Calculated properties

In at a Σ = 13 (510)[001] symmetric tilt GB in face-centred cubic Cu, area per solute atom of 0.98 nm² / RPBE (remark: only its sign in r2SCAN was checked against measurements) / free-surface minus interface segregation energy per solute atom (Rice-Wang, negative = embrittling), with the most stable site on either fracture surface: -0.08 eV
monoclinic HfO2 (P21/c), Os on Hf's site, charge +2, spin 1, about C1 symmetry, nucleus: O with 1 Os at 2.09 Å, 3 Hf at 2.22 to 2.30 Å and 2 O at 2.38 to 2.39 Å, 2.09 Å from the atom with the most spin / HSE06 hybrid DFT / smallest-magnitude principal value of the ¹⁷O hyperfine tensor: -0.68 MHz / ¹⁷O HFC principal value Aii (second largest in magnitude): -3.79 MHz / ¹⁷O HFC principal value Aii (greatest in magnitude): 8.56 MHz / core-polarization contribution to the ¹⁷O isotropic hyperfine coupling constant: -0.91 MHz
layer of (100)-oriented o-Hf0.5Zr0.5O2 with an amorphous SiO2 underlayer, Si atom (bonded to 4 O at 1.60 to 1.63 Å; 2.9 Å from the defect's centre; 4.3 Å into the amorphous SiO2 from the interface) at an O vacancy (charge +2; 1.9 Å into the amorphous SiO2 from the interface) in a stack / HSE06 ΔSCF (remark: atoms' shifts narrowly missed their lab check; one small model of the interface; the alloy is an ordered stand-in; includes a wider rearrangement of the stack; atoms move off their sites; the defect has rebonded away from its first site; the frozen core made Si's shifts 12% too large in test molecules) / defect-induced shift in the Si 2p binding energy of the same atom: 0.54 eV
SnO2:I (P42/mnm, 1.04% of O sites, [I] = 5.7×10²⁰ cm⁻³), periodic charge-neutral dopants, lattice of the undoped crystal from r2SCAN, site point group m, no spin-orbit coupling / TASK on r2SCAN geometries (remark: not checked against measurements; another form is close in energy, and other methods may prefer it) / band velocity at EF normalised to the undoped value after correction for band folding by the dopant array: 0.98 / spectral weight of the unfolded band at the Fermi surface: 95 % / I-derived fraction of the band at the Fermi level EF: 1.3 % / fraction of the band on the replaced host atom prior to doping, at the Fermi surface: 0.5 %
Al diffusion along the Σ3(112)[1-10] symmetric tilt GB in fcc Ir / RPBE (remark: the same calculation in r2SCAN missed its lab check; may depend on the cell's width) / change in diffusion activation energy from bulk to boundary (direction of lowest activation energy): -1.17 eV / difference between grain-boundary and bulk activation energies plus segregation energy (lowest-barrier direction): -1.26 eV
reaction Cu(P(CH3)3)(Cp)* → Cu(cyclo[CCHCHCHCH])(P(CH3)3)* + H* on Al-terminated θ-CuAl2(001) precovered with 6.6 CH3 per nm², simulation cell of 1.83 nm² in the surface plane / harmonic transition-state theory on r2SCAN+rVV10//rev-vdW-DF2 (remark: the same calculation in rev-vdW-DF2 missed its lab check on clean surfaces' barriers; the surface itself rearranges; the layer rearranges into a higher form than its reference, and a lower one may exist; may be too fast, as any rise to the separated fragments isn't counted) / log10 of the forward rate constant in s⁻¹ at 200 °C: 2.1 / log10 of the forward rate constant in s⁻¹ at 300 °C: 3.7 / log10 of the forward rate constant in s⁻¹ at 400 °C: 4.9
rutile (titanium(IV) oxide), Pd substitutional on Ti (Pd_Ti), spin magnetic moments of 2 and 1 μB in charge states +2 and +1, respectively / HISS (remark: the same atoms are lower as another defect; depends on the cell's size; the host also self-traps holes; from an extrapolated curve; such barriers missed their lab check, and real ones can be far lower) / classical hole capture barrier at charge +1 from the configuration coordinate diagram: 0.04 eV / Eb (Marcus), hole capture, q = +1: 0.03 eV
shorted capacitor of tetragonal (P42/nmc) Hf0.5Zr0.5O2 (100) between O-ended IrO2(100) electrodes, 8 cation planes thick, ordered alloy, clamped to the polar phase's lattice, pseudocubic indices, fourfold axis in the plane along the polar phase's long axis, rutile IrO2 strained to fit the film, abrupt single-domain model / TASK on r2SCAN+rVV10 geometries (remark: the same calculation in HSE06 missed its lab check; an electrode reconstructed) / conduction band offset from the electrode Fermi level, mean of both interfaces: 3.16 eV / (Φp,top + Φp,bottom)/2: 2.27 eV